Computed values

Formula; Functional; Frequency of the highest polar LO mode [cm^-1]
orthorhombic Ca₂Sn; r2SCAN; 206